periclase (magnesium monoxide), Sr replacing Mg (Sr$_{Mg}$), charge-neutral by DFT (PBEsol) -> Sr–O interatomic distance (6 closest O neighbours) 2.27 angstrom, Sr–O stretching force constant for the 6 nearest O neighbors 7.0 eV/Å²